First-principles data

[DFT (PBEsol)] isolated Ru adatom on W(110) with 25% Cu in the top layer (remark: the same calculation in r2SCAN+rVV10 missed its lab check on metal adatoms; the added element's arrangement is assumed): E_ad, free-atom reference (negative for exothermic adsorption) = -7.577 eV
[RPBE] single Mo adatom on one layer of pseudomorphic Cu on Ru(0001) (remark: the same calculation in r2SCAN+rVV10 missed its lab check on metal adatoms; the adatom is metastable, as it's lower once it enters or rearranges the surface; it's partly embedded in the top layer; the added element's arrangement is assumed): E_ad, free-atom reference (negative for exothermic adsorption) = -2.572 eV
[r²SCAN+rVV10] single Ni adatom on a pseudomorphic Ni overlayer one atomic layer thick on Cu(100) (remark: this method missed its lab check on metal adatoms; the added element's arrangement is assumed): E_ad, free-atom reference (negative for exothermic adsorption) = -4.086 eV